First-principles data

Q: What does r2SCAN+D4 give for the (010) surface of MgZn3SSe3 (Cm) (6.0 Å film)?
A: The electron affinity is 3.21 eV.

Q: What does HISS+SOC give for the (010) surface plane of orthorhombic Sn$_{2}$HfGeO$_{8}$ (Cmmm, no. 65) (10.0 Å thick layer)?
A: The electron affinity is 5.06 eV.

Q: What does rMS-RPBEl give for the (010) surface plane of monoclinic HgCd$_{3}$MgTe$_{5}$ (Cm, no. 8) (9.2 Å thick layer)?
A: The electron affinity is 3.67 eV.

Q: What does HSE give for the (110) surface of KTlSe3 (Cmc21) (18.0 Å film)?
A: The electron affinity is 3.66 eV.

Task: estimate the N12 result for an ultrathin sheet of rhombohedral Ge$_{6}$SnTe$_{8}$ (R$\bar{3}$, no. 148) (2-layer stack).
Answer: electron affinity 4.56 eV

Q: What does HSE give for the (110) surface plane of orthorhombic vanadium(IV) oxide (Cmcm, no. 63) (4.7 Å thick layer)?
A: The electron affinity is 4.93 eV.

Q: What does BLYP give for the (100) surface plane of orthorhombic rubidium bisulfide (Cmcm, no. 63) (12.2 Å thick layer)?
A: The electron affinity is 1.21 eV.

Q: What does rVV10 give for an ultrathin sheet of monoclinic Pt$_{4}$ZrS$_{5}$Se$_{5}$ (Cm, no. 8) (2-layer stack) (remark: doubtful)?
A: The electron affinity is 5.21 eV.

Task: estimate the r2SCAN+D3(BJ) result for a sheet of RhClI2 (C2/m) (1 layer).
Answer: electron affinity 4.52 eV

Q: What does GGA-PBEsol give for an ultrathin sheet of Bi$_{2}$STeI$_{2}$ (remark: doubtful)?
A: The electron affinity is 4.65 eV.

Task: estimate the SCAN result for the (100) surface of Na4GaI5 (C2/m) (19.7 Å film).
Answer: electron affinity 1.97 eV

Q: What does LDA give for the (010) surface plane of monoclinic GaCa$_{2}$GeAs (P2$_{1}$/m, no. 11) (8.3 Å thick layer)?
A: The electron affinity is 3.80 eV.

Task: estimate the HSE result for the (100) surface of RbAgO2 (C2/c) (6.5 Å film).
Answer: electron affinity 1.18 eV

Q: What does HSE give for the (100) surface of Cd4HgS4Te (Imm2) (4.2 Å film)?
A: The electron affinity is 3.69 eV.

Q: What does HSE12 give for a sheet of Mo2SSeTe2 (remark: doubtful)?
A: The electron affinity is 3.78 eV.

Task: estimate the r²SCAN result for an In-for-Al substitution (InAl) in a sheet of AlAsSiS (1/12 substitution) (remark: doubtful).
Answer: electron affinity 3.84 eV

Q: What does MS-B86bl give for an ultrathin sheet of rhombohedral NbPo$_{2}$H (R3m, no. 160) (3-layer stack)?
A: The electron affinity is 3.46 eV.

Q: What does WC give for a (010) film of BeHg4Te5 (about 9 Å thick (on the ordered crystal's own axes), with Se for the outermost Te)?
A: The electron affinity is 4.50 eV.

Task: estimate the GGA-PBEsol result for the (110) surface plane of tetragonal In$_{2}$K$_{3}$Br$_{5}$ (I4/mmm, no. 139) (9.8 Å thick layer).
Answer: electron affinity 2.45 eV

Task: estimate the r2SCAN+D4 result for the (100) surface of Fr4OCl2 (I4/mmm) (5.8 Å film).
Answer: electron affinity 0.90 eV

Q: What does HLE16 give for the (010) surface plane of orthorhombic CuBSe$_{2}$ (Pna2$_{1}$, no. 33) (3.7 Å thick layer)?
A: The electron affinity is 4.81 eV.

Q: What does HSE give for the (110) surface plane of cubic lead diselenide (Pa$\bar{3}$, no. 205) (10.1 Å thick layer)?
A: The electron affinity is 3.13 eV.

Task: estimate the GGA-PBEsol result for the (010) surface plane of monoclinic GaCaLiN$_{2}$ (P2$_{1}$/c, no. 14) (3.4 Å thick layer).
Answer: electron affinity 2.69 eV

Q: What does rev-vdW-DF2 give for an ultrathin sheet of monoclinic Ga$_{6}$Te$_{2}$Se$_{3}$S (Cm, no. 8) (2-layer stack) (remark: doubtful)?
A: The electron affinity is 4.42 eV.

Q: What does GGA-PBEsol give for the (100) surface plane of orthorhombic LaBaNO (Pca2$_{1}$, no. 29) (11.1 Å thick layer)?
A: The electron affinity is 1.27 eV.

Task: estimate the WC result for the (010) surface of Cu2ZnSiS3Te (Cm) (11.3 Å film).
Answer: electron affinity 3.97 eV

Task: estimate the rVV10 result for a sheet of GaAl2Te3 (C2/m) (2 layers).
Answer: electron affinity 3.75 eV

Q: What does HSE06+D3 give for an ultrathin sheet of monoclinic C$_{3}$N$_{2}$H$_{4}$I (C2/m, no. 12) (2-layer stack)?
A: The electron affinity is 2.48 eV.

Task: estimate the LDA result for the (010) surface plane of monoclinic SnPb$_{4}$STe$_{4}$ (Cm, no. 8) (9.1 Å thick layer).
Answer: electron affinity 4.15 eV

Task: estimate the HSEsol+SOC result for the (11$\bar{2}$0) surface plane of trigonal IrLiRb$_{2}$H$_{6}$ (P$\bar{3}$m1, no. 164) (11.8 Å thick layer).
Answer: electron affinity 1.46 eV

Task: estimate the r²SCAN result for the (110) surface plane of monoclinic BiNa$_{3}$O$_{4}$ (P2/c, no. 13) (8.5 Å thick layer) (remark: doubtful: the cell's symmetry or starting geometry may have kept it from a lower structure).
Answer: electron affinity 4.32 eV

Q: What does LDA give for the (010) surface plane of monoclinic MoYN$_{3}$ (P2$_{1}$/m, no. 11) (3.6 Å thick layer)?
A: The electron affinity is 3.01 eV.